compound & case & functional & remark & electron energy at which the ionization cross section peaks [eV] \\
\hline
gaseous TeCl(OiPr) & name: chloro(isopropoxo)tellurium & binary-encounter-Bethe (BEB) theory on G0W0 levels//ωB97X-D3(BJ) & not checked against measurements & 70 \\